{"formula": "Ag7O8(NO3)", "sg": "Fmm2", "xc": "r2SCAN meta-GGA", "silver 4d occupation number per atom": 9.3, "mean energy of the filled silver 4d states measured from the Fermi level [eV]": -4.10, "nitrogen 2p occupation number per atom": 1.8, "mean energy of the filled nitrogen 2p states measured from the Fermi level [eV]": -9.69, "oxygen 2p occupation number per atom": 4.8, "mean energy of the filled oxygen 2p states measured from the Fermi level [eV]": -4.07}
{"formula": "Na2KSbSe4", "sg": "I-42m", "xc": "r2SCAN with spin–orbit coupling", "spin-orbit split-off energy [eV]": 0.21, "spin-splitting energy ΔE (VB) [meV]": 2, "spin-splitting coefficient α_VB [eV Å]": 0.07, "conduction band spin-splitting energy [meV]": 0.00}